Ge1 O6 Si2 (C222, no. 21), +1% biaxial strain parallel to (010) / SevenNet-l3i5 (machine-learned potential) / elastic strain energy 1.629 meV atom⁻¹ / mean biaxial stress (tension positive) 1.758 GPa
S3 Te1 W2 (P3m1, no. 156), -1.2% uniaxial deformation along [1-100] / SevenNet-l3i5+D3(BJ) (machine-learned potential) / elastic strain energy 0.999 meV atom⁻¹ / uniaxial normal stress (compression negative) -1.408 GPa
Br12 Cd1 Cs4 Pb3 (Im-3m, no. 229), +2.4% equibiaxial strain in (001), other strain components zero / DFT (r2SCAN) / elastic strain energy 7.247 meV atom⁻¹ / mean biaxial stress (tension positive) 1.214 GPa
KB2C6 (Amm2), +1% uniaxial strain along [010] / SevenNet-0 (machine-learned potential) / elastic strain energy 1.349 meV atom⁻¹ / uniaxial normal stress (compression negative) 3.103 GPa
Zr3Si3N8 (P-6), +0.8% biaxial strain in the (0001) plane / PET-MAD-S 1.6 (machine-learned potential) / elastic strain energy 1.277 meV atom⁻¹ / mean biaxial stress (tension positive) 1.969 GPa
O8 Ti3 Zr1 (Cm, no. 8), -2% biaxial strain parallel to (100) / DFT (PBE) / elastic strain energy 9.014 meV atom⁻¹ / mean biaxial stress (tension positive) -5.450 GPa
Ag3 Cu2 Ni1 Sn2 (Pmm2, no. 25), -1.5% equibiaxial strain in (010), other strain components zero / DFT (LDA) (remark: doubtful) / elastic strain energy 6.657 meV atom⁻¹
zinc-blende BeSe (F-43m, no. 216), -1.2% uniaxial deformation along [111] / rSCAN / elastic strain energy 1.337 meV atom⁻¹ / uniaxial normal stress (compression negative) -2.012 GPa
HfPtSi (F-43m), +1% uniaxial strain along [001] / LAK / elastic strain energy 0.853 meV atom⁻¹ / uniaxial normal stress (compression negative) 1.467 GPa
O5 Sn1 W1 (Pm, no. 6), +2.25% equibiaxial strain in (010), other strain components zero / DFT (PBE) / elastic strain energy 11.12 meV atom⁻¹ / mean biaxial stress (tension positive) 5.419 GPa
Ge1 Mg1 N2 (R3m, no. 160), +1% biaxial strain parallel to (0001) / PET-OMAD-S (machine-learned potential) / elastic strain energy 2.491 meV atom⁻¹ / mean biaxial stress (tension positive) 3.179 GPa
Fe3 Ru1 Si4 (R3, no. 146), -1% biaxial strain parallel to (0001) / DFT (PBE) / elastic strain energy 3.347 meV atom⁻¹ / mean biaxial stress (tension positive) -4.545 GPa
Th2S3-type Ti2O3 (Pnma), +1% biaxial strain in the (001) plane / GFN1-xTB (tight binding) / elastic strain energy 1.823 meV atom⁻¹ / mean biaxial stress (tension positive) 3.088 GPa
TeI, sheet, -0.75% biaxial strain in its plane / PET-MAD-S 1.6 (machine-learned potential) / elastic strain energy 0.341 meV atom⁻¹ / average in-plane stress (tensile positive) -0.142 N/m
ilmenite-type MgGeO3 (R-3, no. 148), +1.5% uniaxial deformation along [11-20] / PET-MAD-S 1.6 (machine-learned potential) / elastic strain energy 2.039 meV atom⁻¹ / uniaxial normal stress (compression negative) 4.518 GPa
Sb1 Sc1 Se1 Te2, ultrathin sheet, εxx = +1%, other strain components zero, x ∥ shortest lattice vector / PET-MAD-S 1.6+D3(BJ) (machine-learned potential) / elastic strain energy 0.569 meV atom⁻¹ / uniaxial stress (tension positive) 0.635 N/m
Al1 In1 O6 Sc2 (R3, no. 146), -2% biaxial strain parallel to (0001) / SevenNet-0 (machine-learned potential) / elastic strain energy 10.20 meV atom⁻¹ / mean biaxial stress (tension positive) -7.265 GPa
wurtzite InAs, +2.4% biaxial strain parallel to (11-20) / DFT (LDA) / elastic strain energy 10.47 meV atom⁻¹ / mean biaxial stress (tension positive) 2.571 GPa
Hf2ZrTiO8 (Cmmm), -2.4% biaxial strain in the (010) plane / DFT (PBEsol) / elastic strain energy 26.90 meV atom⁻¹ / mean biaxial stress (tension positive) -15.44 GPa
B3 In1 P4 (P-43m, no. 215), +1.6% uniaxial deformation along [111] / CHGNet 0.3.0+D3(BJ) (machine-learned potential) / elastic strain energy 0.972 meV atom⁻¹ / uniaxial normal stress (compression negative) 1.236 GPa
Br1 I1 Mg1 (P3m1, no. 156), +1.6% [11-20] uniaxial strain, lateral dimensions fixed / PET-MAD-S 1.6+D3(BJ) (machine-learned potential) / elastic strain energy 1.283 meV atom⁻¹ / uniaxial normal stress (compression negative) 0.835 GPa
rhombohedral LaGaO3 (R-3c, no. 167), +1.5% uniaxial deformation along [0001] / PET-OMat-S (machine-learned potential) / elastic strain energy 2.009 meV atom⁻¹ / uniaxial normal stress (compression negative) 3.461 GPa
Hf1 O6 Sr2 Ti1 (P4/mmm, no. 123), +2% equibiaxial strain in (001), other strain components zero / DFT (PBEsol) / elastic strain energy 12.86 meV atom⁻¹ / mean biaxial stress (tension positive) 7.994 GPa
Si4GeC3 (P-43m), -2% biaxial strain in the (110) plane / SevenNet-0 (machine-learned potential) / elastic strain energy 7.531 meV atom⁻¹ / mean biaxial stress (tension positive) -4.779 GPa